At the r²SCAN+SOC level, orthorhombic Cu2O3S3Si2 [#25] (remark: doubtful: it includes the strain energy of another functional's geometry) shows a ΔE_mix vs. Pmma CuSiO3 and Pmma CuSiS3 of 131.3 meV per atom.